First-principles data

- Pb2TeS [R-3m]: r2SCAN shifted to the HSE06 gap with spin–orbit coupling refractive index at 589 nm (E ⊥ c) 5.25, refractive index n_c at 589 nm 5.51
- La₂Pd₂SnP [P6̄m2, No. 187]: DFT (r2SCAN) shear elastic modulus 30.9 GPa, Young's modulus 83.0 GPa, lateral contraction ratio ν 0.34, D_calc 7.46 g cm⁻³, K 84.5 GPa, universal anisotropy factor A_U 0.22
- alpha-TiNBr [Pmmn]: hybrid DFT (HSE06) calculated minimum vertical gap between the valence and conduction bands 1.60 eV, calculated fundamental gap including spin–orbit effects 1.60 eV
- Hf3Zr3MnTe2 [P-62m]: DFT (r2SCAN) resistivity–mean free path product along the worst axis 67.2 ×10⁻¹⁶ Ω m², charge-current spin polarization P_j 25 %